First-principles data

N2 Ti1 Zr2 (#12), (0 0 1)-oriented surface, 11.3 Å film | HSE06 (remark: doubtful: it includes the strain energy of another functional's geometry) | surface energy σ: 2.31 J/m^2
Ba1 Li2 Si1 Te4 (#121) | GGA-PBEsol | elastic stiffness constant C13: 18.69 GPa | elastic stiffness constant C33: 35.07 GPa | elastic stiffness constant C44: 13.68 GPa | Voigt-Reuss-Hill Poisson ratio ν_VRH: 0.287 | speed of sound (longitudinal, polycrystalline): 3.176 km s⁻¹ | polycrystalline transverse sound velocity: 1.736 km s⁻¹
Ta2MnCo (P4/mmm), neutral Mn vacancy, 32-atom cell, from the pure elements | r²SCAN | defect formation energy: 1.99 eV
Cu2 Sc2 Zn1 (#127) | GGA-PBEsol | V/N: 16.4 Å^3/atom
Mg1 Y2 (#123), (1 1 0)-oriented surface, 10.3 Å film | r²SCAN | electron work function: 3.22 eV
C54 TiSi2 (Fddd), Cd substituting for Si, 25% Cd | HSE06 | DOS within ~0.4 eV of EF: 0.555 states/eV per atom
Co3 Zn1 (#187), (11-20)-oriented surface, 5.0 Å film | GGA-PBEsol (remark: doubtful) | spin polarization around the Fermi energy: -69.81 %
In2 S1 Te1 (#31) | HSE06 | calculated Eg^dir: 1.709 eV | hole conductivity effective mass (directional harmonic mean): 0.436 m0
Cu1 In1 Pd2 (#139), Pd_Cu[0], 32-atom cell, from the pure elements | GGA-PBEsol | defect formation energy: -0.28 eV
Ga1 Sb3 Sr3 (#14), Zn_Ga (site 1 of 2), 1 in 8 | BLYP (remark: doubtful: it includes the strain energy of another functional's geometry) | substitution energy E_sub: -0.10 eV
zinc selenide (#160), (11-20)-oriented surface, 4.0 Å film | HSE06 | mean distance to the closest neighbouring atom: 2.381 Å | film thickness t from the outermost nuclear positions: 2.395 Å | shortest interatomic distance: 2.379 Å
Ag1 Ni2 Pd1 Sc4 (#166), V_Ni[0], 32-atom cell | r²SCAN | average outward breathing displacement of the defect's nearest neighbours: 0.020 Å | largest displacement magnitude among host-lattice atoms: 0.064 Å
KMg4Sb3 (P4/mmm), Ca substituting for Mg, 1 in 16 | r²SCAN | length of lattice vector a: 4.746 Å | cell length c: 11.12 Å | average distance from the impurity site to the 9 nearest atoms: 3.257 Å | relative variation of the volume per atom: 1.875 %
Ga4 In4 Mg1 (#139), He_i[0], 27-atom cell | HSE06 (remark: doubtful) | DOS within ~0.4 eV of EF: 0.332 states/eV per atom
Ag1 As3 La2 Rh4 (#115), V_Rh[0] (site 2 of 3), 30-atom cell, from the pure elements | r²SCAN | defect formation energy: 1.47 eV
Li1 Na1 Po1 (#129), P_Po, 1 in 8 | r²SCAN | length of lattice vector a: 4.547 Å | cell length c: 7.520 Å | average distance from the impurity site to the 9 nearest atoms: 2.896 Å | relative variation of the volume per atom: -4.294 %